| crystal | space group | system | theory | remark | result |
|---|---|---|---|---|---|
| TiNb2Mn | Immm | - | PBEsol | - | bulk modulus 184 GPa |
| Sr2Ca2Cd2P2BiSb | Cm | - | HSE06 | - | energy of formation -0.96 eV per atom |
| monoclinic LaY3TeSe3At4 | Cm | - | rVV10 | doubtful: it relaxed to a cell whose proportions differ from the given one's by over 8% | shear modulus (Hill average) 6.26 GPa; Young's modulus (Hill average) 17.36 GPa; highest zone-centre vibration of the computed cell 193.6 cm⁻¹; energy of mixing from La4TeSe3At4 and Y4TeSe3At4 in the Cm structure 2.517 meV/atom; Poisson's ratio (Hill average) 0.386 |
| orthorhombic Al4Sb3Se | Pmm2 | - | SevenNet-l3i5 (machine-learned potential) | without LO-TO splitting | top optical phonon 238 cm⁻¹ |
| Be4CdTe5 | I-4m2 | - | PBEsol | - | elastic Debye temperature 275.9 K |
| Sr2CuSi | R3m | on the lattice of Sr2CuGa | HISS | - | net moment 0.14 μB per atom |
| tetragonal InVO4 | I4_1/a | - | PBEsol | - | lowest optical phonon at the zone centre (negative if imaginary) 126.9 cm⁻¹ |
| tetragonal Cu3Ag | I4/mmm | - | HSE12 | without LO-TO splitting | top optical phonon 205 cm⁻¹ |
| rhombohedral GeH | R-3m | on the lattice of SiH | HSE06+D3 | - | calculated band gap 2.40 eV |
| tetragonal SrPd2P4 | I4/mmm | - | PET-OMat-S (machine-learned potential) | - | volume 19.7 Å³ per atom |
| hexagonal ordered Ta0.5Nb0.5N | P-6 | on the lattice of TaWN2 | PBEsol | - | resistivity from phonons at 300 K (in the basal plane) 16.08 μΩ cm; resistivity from phonons at 300 K (along c) 14.52 μΩ cm; electron-phonon coupling constant λ 0.127; electrons' mean free path at 300 K 26.65 nm |
| orthorhombic Rb3K3OS2 | Fmm2 | - | r²SCAN+D3(BJ)-ATM | - | calculated band gap 2.21 eV |
| rhombohedral GaAlO3 | R3c | - | r2SCAN | - | energy of formation -2.68 eV per atom |
| rhombohedral Hf2InC | R-3m | - | SCAN+rVV10 | - | volume 17.1 Å³ per atom |
| CCl4 | I-42m | - | r²SCAN+D3(BJ) | without LO-TO splitting | top optical phonon 711 cm⁻¹ |
| monoclinic NbMoS4 | Pm | - | LDA | - | density of states within about 0.4 eV of the Fermi level 0.541 states/eV per atom |